DFT results

Calculations on amorphous Si65Mg28Zr7 oxide with r2SCAN (remark: a learned potential made the glass) yield a total dielectric constant (electronic + ionic) of 6.21. With r2SCAN+rVV10, we obtain for amorphous Si–B–K–O (20.1 at.% Si, 14.1 at.% B, 3 at.% K and 62.8 at.% O) (remark: a learned potential made the glass) a volumetric mass density of 2.094 g/cm3, a Young's modulus of 38.9 GPa, an average cation coordination number of 3.90, a bond length averaged over all bonds of 1.739 Å and a formation energy of -2.79 eV/atom. Calculations on amorphous Si–Ta–O (19.1 at.% Si, 12.2 at.% Ta and 68.7 at.% O) with a learned potential yield a volumetric mass density of 4.034 g/cm3, a number density (ρ_N) of 63.19 atoms/nm³ and an average cation coordination number of 4.485. With r2SCAN, we obtain for amorphous Si–Al–Ta–O (13.6 at.% Si, 12.2 at.% Al, 8.2 at.% Ta and 66 at.% O) (remark: a learned potential made the glass) a calculated electronic gap counting tail states of 3.82 eV. Calculations on amorphous Bi–Zr–Nb–O (19.1 at.% Bi, 13.7 at.% Zr, 3.2 at.% Nb and 64 at.% O) with r2SCAN with HSE06's shift (remark: a learned potential made the glass) yield a calculated E_g (Tauc) of 3.59 eV and a real part of the refractive index at 633 nm of 2.303. With r2SCAN with HSE06's shift, we obtain for amorphous Si57Ca24Ba19 oxide (remark: a learned potential made the glass) a calculated E_g (Tauc) of 6.40 eV and a real part of the refractive index at 633 nm of 1.637. With r2SCAN with HSE06's shift, we obtain for amorphous GeSiTeS (atomic ratio Ge:Si:Te:S = 5:28:45:22) (remark: a learned potential made the glass; this method failed a lab check: Tauc gap, between like materials) a calculated E_g (Tauc) of 1.12 eV. With r2SCAN with HSE06's shift, we obtain for amorphous GeSbTeSe (atomic ratio Ge:Sb:Te:Se = 18:5:50:27) (remark: a learned potential made the glass; this method failed a lab check: Tauc gap, between like materials) a calculated E_g (Tauc) of 0.916 eV. With r2SCAN, we obtain for amorphous Ta–Zr–O (21.7 at.% Ta, 8 at.% Zr and 70.3 at.% O) (remark: a learned potential made the glass) a total dielectric constant (electronic + ionic) of 20.7. Calculations on amorphous Al–Si–Y–Hf–O (14.1 at.% Al, 9.7 at.% Si, 8.9 at.% Y, 4.5 at.% Hf and 62.8 at.% O) with r2SCAN (remark: a learned potential made the glass) yield a total dielectric constant (electronic + ionic) of 11.0. Calculations on amorphous Hf–O–N (37.8 at.% Hf, 35.5 at.% O and 26.7 at.% N) with r2SCAN (remark: a learned potential made the glass) yield a total dielectric constant (electronic + ionic) of 23.2. Calculations on amorphous GeSe (atomic ratio Ge:Se = 13:87) with r2SCAN (remark: a learned potential made the glass) yield a total dielectric constant (electronic + ionic) of 7.64. With r2SCAN with HSE06's shift, we obtain for amorphous Si–Y–B–Al–O–N (19.5 at.% Si, 7.3 at.% Y, 6.9 at.% B, 4.6 at.% Al, 50.6 at.% O and 11.1 at.% N) (remark: a learned potential made the glass) a calculated E_g (Tauc) of 5.30 eV and a real part of the refractive index at 633 nm of 1.705. Calculations on amorphous Ta48Ti26W26 oxide with r2SCAN with HSE06's shift (remark: a learned potential made the glass) yield a calculated E_g (Tauc) of 4.13 eV and a real part of the refractive index at 633 nm of 2.103. With r2SCAN, we obtain for amorphous Al67Ti33 oxide (remark: a learned potential made the glass) a total dielectric constant (electronic + ionic) of 14.7. With r2SCAN with HSE06's shift, we obtain for amorphous Ge27Se73 (remark: a learned potential made the glass; this method failed a lab check: Tauc gap, between like materials) a calculated E_g (Tauc) of 1.93 eV.